Simulation summary

With r²SCAN, we obtain for the 14 O atoms (those within 4 Å of the defect) at an O vacancy holding one H (charge -1; as H on metal; the missing O was bonded to 3 Ga; nearest metals Ga at 1.7 Å, Ga at 1.8 Å, Ga at 2.5 Å, Ga at 3.0 Å and Ga at 3.7 Å) in glassy Ga2O3 (remark: not checked against measurements; a learned potential made the glass; metals trap two of the electrons, and in HSE06 such forms are almost never as stable as charge +1; without the cell's charged background, about 0.2 eV higher per unit of positive charge) an average defect-induced change in the initial-state O 1s binding energy of the same atoms of -0.15 eV.
With LAK on r2SCAN geometries, we obtain for an In atom (neighbours O at 2.06, 2.08, 2.08, 2.19 and 2.52 Å; nearest metal In at 3.01 Å; 2.3 Å from the defect) at an O vacancy (charge +2; the missing O was bonded to 1 In and 3 Zn; nearest metals Zn at 2.2 Å, In at 2.3 Å, Zn at 2.5 Å, Zn at 2.5 Å and Zn at 3.4 Å) in amorphous In-Ga-Zn-O (In:Ga:Zn = 3:1:2) (remark: such values missed their lab check, which had only other elements; a learned potential made the glass) a ¹¹⁵In quadrupolar coupling constant C_Q of 356 MHz and an EFG tensor asymmetry of 0.71.
With HSE06 on r2SCAN geometries, we obtain for an O atom (neighbours Ga at 1.94 Å (which has 3 O), Ga at 1.97 Å (5 O), In at 2.22 Å (6 O), In at 2.34 Å (5 O); 2.84 Å from the defect) at an O vacancy (charge +1; the missing O was bonded to 1 In and 2 Ga; nearest metals Ga at 1.5 Å, Ga at 2.5 Å, In at 2.6 Å, In at 3.4 Å and Ga at 3.6 Å) in amorphous In-Ga-O with In:Ga = 1:5 (remark: a learned potential made the glass; this form is never the stable one in HSE06) a Ns↑ − Ns↓ in the atom's PAW sphere of 0.009 electrons and a p-orbital spin population in the atom's PAW sphere of 0.042 electrons.
With DD-PBE0 on HSE06 geometries, we obtain for an arsenic substitutional paired with carbon in an interstitial position in diamond cubic silicon (charge 0, spin 1/2, about Cs symmetry, nucleus: Si with 4 Si at 2.32 to 2.36 Å, 3.32 Å from the atom with the most spin, mean of 2 alike) (remark: sensitive to the k-mesh) a net unpaired spin inside the atomic Voronoi polyhedron of 0.035 electrons.
With r2SCAN+rVV10, we obtain for the reaction CF3C2H4SH → C3H4F3S* + H* (by S-H scission, opening one of the surface's Si-O bonds) on methylated amorphous SiO2 (a model of SiOCH), with 2.8 Si-CH3 and 1.4 OH per nm² (1.45 nm² cell) (remark: one patch of a glass that a learned potential made; the slab may have a lower form) a dTS(H–O) of the bond formed in the reaction of 1.30 Å, a dTS(S–Si) of the bond formed in the reaction of 2.35 Å, a S–H separation at the saddle point for the bond that breaks of 1.55 Å, an O–Si separation at the saddle point for the bond that breaks of 1.87 Å and a lower limit on the imaginary-mode wavenumber at the TS of 951 1/cm.
With r2SCAN+rVV10, we obtain for ZnEt2 adsorbed on Si0.5Ge0.5(100)-(2×1), with one H on each dimer atom (coverage 0.82 per nm², intact) (remark: one random arrangement of the alloy; at best metastable, as a reacted form is lower in r2SCAN+rVV10) a Bader net charge on the adsorbed molecule or its fragments of -0.03 e and a change in vacuum level on adsorption of 0.04 eV.
With rev-vdW-DF2 on r2SCAN+rVV10 geometries, we obtain for one NH3 molecule in porous carbon-doped oxide (SiCOH) with a methyl-to-silicon ratio of 2:3 (Si27C18O45H54 supercell) (at the bottleneck in one periodic cell, closest contact 2.29 Å between H of the gas and H of the glass, opening centred 2.45 Å from the nearest atom of the undisturbed structure) (remark: not checked against measurements; the glass is a bond-switching model; the top is approximate, as no saddle converged) an activation energy for permeation, from the gas phase to the top of the easiest path through the glass of -0.22 eV and a migration barrier from the lowest-energy site to the highest saddle point on the most favorable path through the glass of 0.21 eV.
With r²SCAN, we obtain for copper in Fm-3m, No. 225 ((111)[-1-12] shear loading, all other σij = 0) (remark: past the first instability in r2SCAN) a bond length d of the most stretched Cu–Cu pair at a shear strain of 14% of 2.640 Å, a bond length d of the most stretched Cu–Cu pair at a shear strain of 17.5% of 2.683 Å, a bond length d of the most stretched Cu–Cu pair at a shear strain of 21% of 2.731 Å, a bond length d of the most stretched Cu–Cu pair at a shear strain of 24.5% of 2.783 Å, a bond length d of the most stretched Cu–Cu pair at a shear strain of 28% of 2.835 Å and a bond length d of the most stretched Cu–Cu pair at a shear strain of 31.5% of 2.890 Å.
Calculations on B2 RhZn (no grain boundaries, completely diffuse surface scattering, orientation average) with r2SCAN+SOC + a Boltzmann size-effect model (remark: not checked against measurements; its bulk resistivity comes from a calculation that missed its lab check) yield an electrical resistivity at T = 295 K for a square cross-section interconnect line with 5 nm width of 19.3 micro-ohm cm, an electrical resistivity at T = 295 K for a square cross-section interconnect line with 10 nm width of 12.2 micro-ohm cm, an electrical resistivity at T = 295 K for a square cross-section interconnect line with 20 nm width of 8.54 micro-ohm cm and an electrical resistivity at T = 295 K for a square cross-section interconnect line with 50 nm width of 6.36 micro-ohm cm.
Calculations on one N2 molecule in hydrogenated amorphous carbon (a-C:H) with 36% H (modelled as C96H54) (at one cell's bottleneck, in a ring of 25 C atoms, centred 1.52 Å from the nearest atom of the undisturbed glass, closest contact N to H 2.10 Å) with r2SCAN+rVV10 (remark: the glass is a bond-switching model; for the intact gas, which may also react with the glass) yield a jump length across the barrier of 7.9 Å, a maximum displacement of any glass atom between the initial and final states of the hop of 0.3 Å, an Em of that single hop from its higher-energy site (coarser settings) of 1.60 eV and a barrier height of that single hop above the lower of its two minima, at coarser numerical settings of 1.62 eV.
With B2GP-PLYP-D3(BJ)//ωB97X-D3(BJ), we obtain for the gas-phase dissociative ionization e⁻ + Ir(C5Me5)(C2H4)2 → Ir(C2H4)2⁺ + C5Me5 + 2 e⁻ (remark: not checked against measurements; a ground state's spin is unsure) a thermochemical onset at 0 K of 11.72 eV.
With r²SCAN, we obtain for interstitial N in TiSi2 in Fddd (most stable site, N next to 2 Si and 1 Ti) a minimum N-Si distance of 1.74 Å, a minimum N-Ti distance of 1.89 Å and a d(N–nearest ideal Si site) of 1.45 Å.
Calculations on the reaction NbBr* → Nb* + Br* on Si-terminated NbSi2(10-12) with harmonic transition-state theory on r2SCAN+rVV10//rev-vdW-DF2 (remark: the same calculation in rev-vdW-DF2 missed its lab check on barriers) yield a log10 of the forward rate constant in s⁻¹ at 200 °C of 0.8, a log10 of the forward rate constant in s⁻¹ at 300 °C of 2.8 and a log10 of the forward rate constant in s⁻¹ at 400 °C of 4.3.
Calculations on the reaction CH3O* → CH3* + O* on Rh(111) with optB88-vdW//rev-vdW-DF2 (remark: not checked against measurements) yield a ΔE_rxn (species adsorbed separately) of -0.19 eV.
With PBEsol, we obtain for zirconium incorporated on the zinc sublattice in wurtzite zinc oxide (defect charge of +2) a Zr self-force constant along the softest principal axis of 23.9 eV/Å², a middle eigenvalue of the on-site force-constant matrix of Zr of 29.3 eV/Å² and an on-site force constant of Zr along the stiffest direction of 29.3 eV/Å².
Calculations on a peroxy linkage formed by self-trapped holes (charge state +2) in an amorphous oxide of Ga and Zn in the atomic ratio 1:5 (within a few Å of an O site at EV, original Zn–O bond distances 1.91/1.92/2.06/2.08 Å) with HSE06 (relaxed in HSE06) (remark: a learned potential made the glass; not checked against measurements, and a related check on crystals missed; one site in one model; a lower form of another sort isn't counted) yield an effective U parameter (correlation energy) of -0.45 eV.
With CCSD(T)//ωB97X-D3(BJ), we obtain for the gas-phase dissociative electron attachment e⁻ + SiCpMe → SiMe + Cp⁻ (remark: not checked against measurements) a thermochemical onset at 0 K of 1.21 eV.
Calculations on phosphorus incorporated on the silicon sublattice in 4H-silicon carbide (4H polytype, +1 charge state, Si site with 4 C neighbors at 1.88–1.89 Å) with r²SCAN (remark: such values missed their lab check; the frozen core may make Si's shifts 10 to 20% too large) yield an initial-state Si 2p core-level binding-energy shift relative to the perfect crystal, averaged over 11 atoms 3.1 Å from the defect center of 0.48 eV.
Calculations on nitrogen incorporated on the oxygen sublattice paired with hydrogen in an interstitial position in hafnium silicate in I41/amd, No. 141 (charge state +1, total spin 1/2, approximate point group C1) with HSE06 (remark: this charge is never the stable one) yield a N↑ − N↓ summed over all H atoms of 0.03 electrons, a N↑ − N↓ summed over all Hf atoms of 0.00 electrons, a N↑ − N↓ summed over all N atoms of 0.73 electrons, a N↑ − N↓ summed over all O atoms of 0.23 electrons and a N↑ − N↓ summed over all Si atoms of 0.00 electrons.
With rev-vdW-DF2, we obtain for the surface step HCl* + O* → OH* + Cl* over Al/Co-terminated CoAl(110) (remark: not checked against measurements) a ΔE_rxn (species adsorbed separately) of -1.38 eV.
With RPBE on rescaled r2SCAN geometries, we obtain for a freestanding 1.06 nm thick membrane with (110) surface orientation, made of AlIr in Pm-3m, No. 221 (thickness: 5 atomic layers, adsorbate: Cl (ordered, top side only), coverage: 7.9 atoms/nm²) a DOS(EF) normalised by the number of atoms in the conductor of 0.307 states/(eV atom).
Calculations on a ferroelectric o-phase (Pca21) Hf0.5Zr0.5O2 (001) layer between two grounded Mo (110) contacts (8 cation planes thick, ordered alloy, bcc Mo strained to fit the film, abrupt single-domain model, polarization counted from cubic fluorite, with 1/2 N added for each outermost cation at its top interface, polarized toward the top interface, planes counted from the interface that the polarization points away from) with r2SCAN+rVV10 (remark: not checked against measurements) yield an average cation Bader charge in cation layer 1 of 2.45 e, an average cation Bader charge in cation layer 2 of 2.67 e, an average cation Bader charge in cation layer 3 of 2.67 e, an average cation Bader charge in cation layer 4 of 2.67 e, an average cation Bader charge in cation layer 5 of 2.67 e and an average cation Bader charge in cation layer 6 of 2.67 e.
Calculations on the reaction CC(O)CCO* → 2 CCO* on Mo(321) with rev-vdW-DF2 (remark: this method missed its lab check) yield an Ea from the adsorbed reactant of 1.06 eV.
With r2SCAN+rVV10, we obtain for an individual Se atom on a suspended single-layer h-BN membrane with an isolated boron monovacancy (at the landing position) a highest harmonic normal-mode frequency of the guest with all host atoms fixed of 303 1/cm, an ω_harm of the guest (2nd highest mode, fixed sheet) of 283 1/cm and a 3rd highest harmonic wavenumber of the guest with the sheet frozen of 200 1/cm.